First-principles data

YNi6Pd6 (No. 71) by r²SCAN with spin–orbit coupling => orbital contribution to the Y magnetic moment with spins oriented along the a axis -0.005 μB
Co4PtAl5 (No. 123) by r²SCAN with spin–orbit coupling => μ_orb of Pt (spins ∥ b) 0.014 μB, orbital contribution to the Pt magnetic moment with spins oriented along the a axis 0.026 μB
Fe6CoSi (No. 123) by r²SCAN with spin–orbit coupling => Si orbital moment for magnetization along the c axis -0.002 μB, orbital contribution to the Si magnetic moment with spins oriented along the a axis -0.002 μB
MnFe2Zn (No. 123) by r²SCAN with spin–orbit coupling => Mn orbital moment for magnetization along the c axis 0.000 μB, Fe orbital moment for magnetization along the c axis 0.047 μB, Zn orbital moment for magnetization along the c axis -0.002 μB, orbital contribution to the Mn magnetic moment with spins oriented along the a axis 0.005 μB, orbital contribution to the Fe magnetic moment with spins oriented along the a axis 0.054 μB, orbital contribution to the Zn magnetic moment with spins oriented along the a axis -0.003 μB
Mg2ZrNi9 (No. 166) by r²SCAN with spin–orbit coupling => orbital contribution to the Zr magnetic moment with spins oriented along the a axis -0.005 μB
V2MnRh3 (Cmmm) by r²SCAN with spin–orbit coupling => μ_orb of Mn (spins ∥ b) 0.017 μB, Mn orbital moment for magnetization along the c axis 0.016 μB
LiMnSnS4 (No. 74) by r²SCAN with spin–orbit coupling => Mn orbital moment for magnetization along the c axis -0.003 μB, μ_orb of Mn (spins ∥ b) 0.005 μB
RbBe2MoF8 (No. 148) by r²SCAN with spin–orbit coupling => Mo orbital moment for magnetization along the c axis -0.069 μB, orbital contribution to the Mo magnetic moment with spins oriented along the a axis -0.074 μB
CsCrGeTe3 (No. 11) by r²SCAN with spin–orbit coupling => μ_orb of Ge (spins ∥ b) 0.002 μB, orbital moment per Cr atom for M ∥ [0.13 0 1] 0.025 μB, orbital moment per Ge atom for M ∥ [0.13 0 1] 0.000 μB
CoRh4ZnGa2 (No. 123) by r²SCAN with spin–orbit coupling => Rh orbital moment for magnetization along the c axis 0.016 μB, orbital contribution to the Rh magnetic moment with spins oriented along the a axis 0.010 μB
YFe3Co2 (P6/mmm) by r²SCAN with spin–orbit coupling => Y orbital moment for magnetization along the c axis -0.032 μB, Fe orbital moment for magnetization along the c axis 0.044 μB, orbital contribution to the Y magnetic moment with spins oriented along the a axis -0.011 μB, orbital contribution to the Fe magnetic moment with spins oriented along the a axis 0.053 μB
Cu2MnAlSe4 (I-4) by r²SCAN with spin–orbit coupling => Mn orbital moment for magnetization along the c axis 0.015 μB, orbital contribution to the Mn magnetic moment with spins oriented along the a axis 0.017 μB
LaCo2GeP (I4mm) by r²SCAN with spin–orbit coupling => P orbital moment for magnetization along the c axis 0.002 μB, orbital contribution to the P magnetic moment with spins oriented along the a axis 0.001 μB
CoCuSb (No. 129) by r²SCAN with spin–orbit coupling => Sb orbital moment for magnetization along the c axis 0.001 μB, orbital contribution to the Sb magnetic moment with spins oriented along the a axis 0.004 μB
V2CuSb3 (No. 115) by r²SCAN with spin–orbit coupling => V orbital moment for magnetization along the c axis -0.002 μB, orbital contribution to the V magnetic moment with spins oriented along the a axis -0.013 μB
Ni2Rh4IrPt2 (C2/m) by r²SCAN with spin–orbit coupling => orbital moment per Ni atom for M ∥ [0.68 0 1] 0.044 μB, orbital moment per Ir atom for M ∥ [0.68 0 1] 0.009 μB, orbital moment per Pt atom for M ∥ [0.68 0 1] 0.041 μB, orbital moment per Ni atom for M ∥ [−0.31 0 1] 0.049 μB, orbital moment per Ir atom for M ∥ [−0.31 0 1] 0.000 μB, orbital moment per Pt atom for M ∥ [−0.31 0 1] 0.050 μB